IrRhNb2 [P4/mmm] by DFT (r2SCAN) => mean Bader effective charge Q_B of Nb 1.14 e, mean Bader effective charge Q_B of Rh -0.89 e, mean Bader effective charge Q_B of Ir -1.38 e
NdMoReO8 [P21/c] by DFT (r2SCAN) => mean Bader effective charge Q_B of Nd 2.38 e, mean Bader effective charge Q_B of Mo 2.75 e, mean Bader effective charge Q_B of Re 2.98 e, mean Bader effective charge Q_B of O -1.01 e
Ag2LaO4 [C2/c] by DFT (r2SCAN) => mean Bader effective charge Q_B of Ag 1.02 e, mean Bader effective charge Q_B of La 2.21 e, mean Bader effective charge Q_B of O -1.06 e
Sn6Ti6Zr [P6/mmm] by DFT (r2SCAN) => mean Bader effective charge Q_B of Zr 1.33 e, mean Bader effective charge Q_B of Ti 0.92 e, mean Bader effective charge Q_B of Sn -1.14 e
C16H32N6NiO14 [P-1] by r2SCAN+rVV10 => mean Bader effective charge Q_B of N -0.53 e, mean Bader effective charge Q_B of H 0.43 e, mean Bader effective charge Q_B of Ni 1.35 e, mean Bader effective charge Q_B of C 0.36 e, mean Bader effective charge Q_B of O -1.27 e
TiCeO3Cl [C2/m] by r2SCAN+U => mean Bader effective charge Q_B of Ce 2.16 e, mean Bader effective charge Q_B of Ti 2.38 e, mean Bader effective charge Q_B of O -1.26 e, mean Bader effective charge Q_B of Cl -0.78 e
ZrGe (zirconium monogermanide) [Pnma] by DFT (r2SCAN) => mean Bader effective charge Q_B of Zr 1.36 e, mean Bader effective charge Q_B of Ge -1.36 e
InAuCa [P-62m] by DFT (r2SCAN) => mean Bader effective charge Q_B of Ca 1.40 e, mean Bader effective charge Q_B of Au -1.42 e, mean Bader effective charge Q_B of In 0.01 e